We ran DD-RSH-CAM on the N interstitial in ordered In0.5Al0.5P in P-4m2 and found that its nearest-neighbor N-P distance (charge state +1) is 1.58 Å, its nearest-neighbor N-P distance (charge state 0) is 1.66 Å and its nearest-neighbor N-P distance (charge state -1) is 1.70 Å.